MnPt2Se6 (C2/m), sheet, 2 layers; rVV10; valence band maximum below the vacuum level: 5.34 eV
(100) MgCdSSe surface (Pmn2₁), t_film = 4.2 Å; GGA-PBEsol; valence band maximum below the vacuum level: 6.27 eV
(001) Li₃Ba₂NbN₄ surface (C2/c), t_film = 9.6 Å; HSE06; valence band maximum below the vacuum level: 3.46 eV
(112̄0) potassium chromite surface (P6₃/mmc), t_film = 4.6 Å; HSEsol (remark: not the ground state); valence band maximum below the vacuum level: 3.06 eV
ZrTiSe₂Te₂, Sc on the Zr site (Sc_{Zr}) in a sheet, 1 out of 12; HSEsol (remark: doubtful); valence band maximum below the vacuum level: 5.09 eV
Ra2AsI (R-3m), (11-20) surface, 4.9 Å film; HISS; valence band maximum below the vacuum level: 3.42 eV
Sn2PtS4Se2, neutral Sn vacancy (next to 3 S and 3 Se) in a sheet, 27-atom cell; SCAN+rVV10 (remark: doubtful); valence band maximum below the vacuum level: 6.25 eV
Sr4SbTe2Cl (I4/mmm), (100) surface, 13.0 Å film; GGA-PBEsol; valence band maximum below the vacuum level: 3.78 eV
(110) CsBeCl₃ surface (C2/m), t_film = 20.9 Å; TASK; valence band maximum below the vacuum level: 6.91 eV
Si2CGe (Fmm2), (110) surface, 6.5 Å film; TASK; valence band maximum below the vacuum level: 4.82 eV
Bi₂Sb₄SeTe₈ (Cm), nanosheet, 1-layer slab; PBEsol+D3 (remark: doubtful); valence band maximum below the vacuum level: 5.02 eV
(010) Cs₂AgCl₇ surface (I4/mmm), t_film = 11.3 Å; GGA-PBEsol; valence band maximum below the vacuum level: 6.79 eV
RhSbS (P213), (001) surface, 12.0 Å film; HSE06; valence band maximum below the vacuum level: 5.26 eV
Nb₂Sn₃S₆Se₄ (Cm), nanosheet, 2 layers thick; rev-vdW-DF2 (remark: doubtful); valence band maximum below the vacuum level: 5.68 eV
NaO (Immm), (010) surface, 9.7 Å film; LDA; valence band maximum below the vacuum level: 3.98 eV
(101̄1) BaBi₂O₆ surface (P3̄1m), t_film = 11.1 Å; r²SCAN+rVV10; valence band maximum below the vacuum level: 7.08 eV